Compound & Space group & Case & Method & Remark & Result \\
\hline
AuAgS4 & No. 13 & - & SCAN & doubtful: it includes the strain energy of another functional's geometry & E_f -0.11 eV atom⁻¹ \\
Rb5TlC2O6F2 & No. 6 & - & HSE & - & mean atomic volume 19.5 Å³/atom \\
MgPb2ZnSe4 & No. 111 & - & HSEsol & - & calculated minimum vertical band gap 1.692 eV; reciprocal of the direction-averaged inverse hole effective mass 0.442 m_e \\
B2NP & No. 115 & biaxial ε∥ = -1%, (001) plane & GGA-PBEsol & - & wavenumber of the lowest-lying optical phonon at the Brillouin zone centre (negative if imaginary) 402.1 cm-1; average lattice thermal conductivity at 300 K 156.1 W/(m K); κL perpendicular to c at 300 K 156.6 W/(m K); κph ∥ c at 300 K 155.2 W/(m K); κl,avg (300 K, no isotope scattering) 166.2 W/(m K) \\
ordered In0.25Al0.75N & No. 156 & - & r²SCAN & - & crystal density 4.497 g/cm³; mean distance to the closest neighbouring atom 1.909 angstrom; a-axis lattice constant 3.203 angstrom; lattice constant c 10.46 angstrom; average of the 4 shortest interatomic distances from the In site 2.099 angstrom \\
Fr2NbSeI5 & I4mm & - & r²SCAN & - & crystal density 5.226 g/cm³; mean distance to the closest neighbouring atom 3.020 angstrom; a-axis lattice constant 8.183 angstrom; lattice constant c 11.88 angstrom; average distance from I to the nearest atom 2.872 angstrom \\
HgRhNiIn & No. 216 & at the lattice parameters of MgRhNiIn & r²SCAN & - & wavenumber of the lowest-lying optical phonon at the Brillouin zone centre (negative if imaginary) 141.5 cm-1 \\
Cu2MnSiS3Te & Cm & - & HISS & not the ground state & reciprocal of the direction-averaged inverse hole effective mass 0.716 m_e; max. atomic spin moment ms 4.542 Bohr magnetons \\